First-principles data

At the DFT (PBEsol) level, monoclinic Al₂GaPO₇ in Cm, No. 8 (remark: doubtful) shows a hole effective mass (harmonic mean over directions) of 3.490 mₑ. According to EAM (force field), tetragonal ZrAuAg₂ in I4̄m2, No. 119 (remark: doubtful: it relaxed to a cell whose proportions differ from the given one's by over 8%; without LO-TO splitting) has an ω_max(Γ) of 187 cm^-1. At the rev-vdW-DF2 level, orthorhombic GaBNAs in Amm2, No. 38 shows an E_form of -0.24 eV atom⁻¹. At the PET-MAD-S 1.6 (machine-learned potential) level, tetragonal ordered Cs₀.₅Na₀.₅InSi in P4mm, No. 99 shows a lowest q = 0 optical phonon frequency ν_opt (minus sign if imaginary) of 56.89 cm^-1. At the DFT (PBEsol) level, monoclinic SrCaYAgSe₄ in P2/m, No. 10 (+0.8% biaxial strain parallel to (001)) shows a total energy per atom referenced to zero strain of 0.885 meV/atom and a half-trace of the in-plane stress tensor (compression negative) of 0.696 GPa. According to HSE06 hybrid DFT, orthorhombic Mg₄NiRh in Cmmm, No. 65 (-3% biaxial strain parallel to (010)) has a V/N of 16.1 A^3/atom. At the r2SCAN meta-GGA level, orthorhombic Cd₆S₅Se in Pmm2, No. 25 shows a V/N of 25.9 A^3/atom. At the HSE06 hybrid DFT level, trigonal KYSe₂ in P3̄m1, No. 164 shows a theoretical band gap of 2.91 eV.